First-principles data

Within ωB97M-V//PBE0-D3(BJ), gaseous [CoCl2]2 (remark: spin-contaminated; a ground state's spin is unsure) is found to have an energy of the septet relative to the singlet of 1.9 kJ/mol.
Within r²SCAN-D4//PBE0-D3(BJ), gaseous [CoBr2]2 (remark: a ground state's spin is unsure) is found to have an energy of the septet relative to the singlet of 5.3 kJ/mol.